{"formula": "single Cr atom on freestanding 1H-MoSe₂ monolayer with one Se vacancy in the top Se layer", "case": "at the first-order saddle point of the penetration path", "xc": "r²SCAN+rVV10", "height above the mid-plane of the sheet [Å]": 0.51, "Bader effective charge of Cr, positive for electron loss [e]": 0.79, "Hirshfeld spin population of Cr, N↑ − N↓ [μB]": 2.33, "total magnetization [μB]": 2, "shortest chromium–selenium distance [Å]": 2.29, "shortest chromium–molybdenum distance [Å]": 2.31}
{"formula": "one N2 molecule on free-standing graphene with a six-atom hole (one ring) whose 6 rim atoms are replaced by N", "xc": "r²SCAN+rVV10", "remark": "r2SCAN+rVV10 missed its lab check on the few such cases measured", "energy at the top of the permeation barrier, measured from the gas-phase level [eV]": 0.31, "adsorption energy (in its physisorption well on the way in, negative if bound) [eV]": -0.176, "adsorption energy (in its physisorption well on the way out, negative if bound) [eV]": -0.104, "barrier to pass through the sheet from its deepest physisorption well [eV]": 0.48}
{"formula": "two-atom system of uncharged P and Pt in free space", "case": "state: lowest found, energy reference: free atoms", "xc": "scalar-relativistic ωB97M-V", "remark": "not checked against measurements", "two-body interaction energy at 0.6 Å separation [eV]": 914.3, "two-body interaction energy at 0.7 Å separation [eV]": 541.3, "two-body interaction energy at 0.8 Å separation [eV]": 331.0, "two-body interaction energy at 0.9 Å separation [eV]": 203.3}
{"formula": "Cr adatom on freestanding h-BN monolayer with a one-ring, six-atom pore, 6 rim atoms each bonded to one H", "case": "at the first-order saddle point of the penetration path", "xc": "r²SCAN+rVV10", "shortest chromium–boron distance [Å]": 2.47, "distortion energy of the sheet [eV]": 1.33}